DFT results

formula; case; functional; remark; VBM depth below vacuum [eV]
BiSbSe3; sheet, two layers, turned 180°, Se over Sb; PBE+D4; doubtful; 5.34
SnSSe; 2D sheet, parallel-stacked bilayer, S on top of S; DFT-LDA; doubtful; 6.01
MoS2 (molybdenum disulfide); 2D sheet; PBE+D3(BJ); -; 5.92
ordered In0.5Ga0.5S; 2D sheet, bilayer, one layer rotated by 180°, S directly above Ga; r2SCAN+D3(BJ); doubtful; 5.90
CoCl2 (cobalt chloride); 2D sheet, parallel-stacked bilayer, Cl on top of Cl; DFT (PBEsol); -; 5.74
CdCl2 (cadmium chloride); 2D sheet, bilayer, 180° twist, Cl on top of Cl; rev-vdW-DF2; -; 8.12
ordered In0.5Ga0.5Se; 2D sheet, parallel-stacked bilayer, Se on top of Ga; PBE+D3(BJ); doubtful; 5.36
SnS2; sheet; HSE06 hybrid DFT; -; 7.36